[transition-state theory on rev-vdW-DF2//r2SCAN+rVV10] clean Si(001)-2×1 with rebonded SB steps, reaction Si3H8(g) → SiH(SiH3)2* + H* (dissociative adsorption) at the two atoms of the upper terrace's last dimer (bare Si and bare Si), 4.73 nm² cell (remark: r2SCAN+rVV10 missed its lab check on barriers; the steps were kept buckled, though a level form with spins is lower in some methods): log10 k (s⁻¹) for barrier crossing from the adsorbed state, 800 °C = 10.4, log10 k (s⁻¹) for barrier crossing from the adsorbed state, 1000 °C = 10.7
[transition-state theory on rev-vdW-DF2//r2SCAN+rVV10] α-cristobalite SiO2(101) with 4.9 single silanols per nm², reaction O-H* + SiHCl3 → O-SiHCl2* + HCl (first ligand exchange), 1.63 nm² cell (remark: r2SCAN+rVV10 missed its lab check on barriers): log10 k (s⁻¹) for barrier crossing from the adsorbed state, 300 °C = 4.7, log10 k (s⁻¹) for barrier crossing from the adsorbed state, 400 °C = 5.7
[transition-state theory on rev-vdW-DF2//r2SCAN+rVV10] Ge(001) 2×1 surface with the first layer replaced by Si, without co-adsorbates, reaction H* + H* → H2(g) (recombinative desorption) at neighbouring atoms of two dimers in one row (Si-H and Si-H), 2.56 nm² slab cell (remark: r2SCAN+rVV10 missed its lab check on barriers; a bare dimer is flat rather than buckled in some state; a state with two lone dangling bonds may have a lower, spin-polarized form): log10 of the rate constant in s⁻¹ at 300 °C = -3.2, log10 of the rate constant in s⁻¹ at 400 °C = -0.6, log10 of the rate constant in s⁻¹ at 500 °C = 1.3